Simulation summary

Within r2SCAN, the (010) BaVN2 surface in Cmce, no. 64 (outermost layer Ba, subsurface N) is found to have a Δz of surface Ba (positive away from the slab center) of -0.03 Å.